First-principles data

When an N atom (bonded to N and C) of gaseous 1,3-diisopropyltriazene (Htriaz) (isolated molecule) is calculated with r2SCAN+rVV10, the internuclear distance of the nitrogen-nitrogen bond is 1.25 Å and the bond length d(N-C) is 1.47 Å.
When a complex of N incorporated on the O sublattice and N incorporated on the O sublattice (N$_{O}$–N$_{O}$) in HfZrO$_{4}$ (Pc) (C1-symmetry defect of charge +4 at a 4-fold coordinated oxygen site, polar orthorhombic structure with alternating (001) layers of hafnium and zirconium) is calculated with RPBE at r2SCAN's lattice, the nitrogen–nitrogen bond distance in the defect centre is 1.134 Å.
When an N atom (in N2, which has no bond to the surface; bonded to N; one of 2 alike) of reacted N2O (split into N2 (with no bond to the surface) and O (on Si)) on Si(100)-(2×1) with every dimer capped by one OH and one H, the OH groups aligned on one side of the row (at a coverage of 0.85/nm²) is calculated with r2SCAN+rVV10 (remark: other products may be lower), the internuclear distance of the nitrogen-nitrogen bond is 1.09 Å and the z coordinate relative to the highest non-hydrogen atom of the slab without adsorbate is 2.2 Å.
When N on O's site next to N on O's site in monoclinic HfO2 (P21/c) (charge +4, at a 3-fold site of O, C1 symmetry) is calculated with RPBE at r2SCAN's lattice, the nitrogen–nitrogen bond distance in the defect centre is 1.131 Å.